Computed values

- Ag-Cu-Ga compound AgCu$_{2}$Ga (space group F$\bar{4}$3m, #216), at the lattice parameters of AgCu$_{2}$Al: GGA-PBEsol (remark: without LO-TO splitting) highest zone-center phonon frequency 194 cm-1
- BaSrNb$_{2}$O$_{6}$ (barium strontium niobium oxide) (space group Fm$\bar{3}$m, #225): CHGNet 0.3.0 (machine-learned potential) volume 14.0 Å³/atom
- PtCoGeSi (space group Pm, #6): AM05 (remark: doubtful: it includes the strain energy of another functional's geometry) formation energy -0.58 eV/atom
- Li$_{3}$LaPSb (space group P3m1, #156), at the lattice parameters of Li$_{3}$LaPAs: GGA-PBE mean distance to the nearest neighbour 2.623 Å, mean distance from the Sb site to its 10 nearest neighbours 2.895 Å
- Pb2HfSnO6 (space group P4/mmm): revTPSS volume 13.8 Å³/atom
- MgCdSn$_{2}$O$_{6}$ (magnesium cadmium tin oxide) (space group R3, #146): GGA-PBE hole mass (harmonic mean over directions) 2.196 m_e
- defect chalcopyrite ZnGa2S4 (space group I-4): MACE-MPA-0 (machine-learned potential) volume 21.8 Å³/atom
- WO$_{2}$F$_{2}$ (space group Pmc2$_{1}$, #26), ε$_{biax}$ = +2% in the (100) plane, all other strains zero: rev-vdW-DF2 (remark: doubtful) mean electron effective mass 1.03 m_e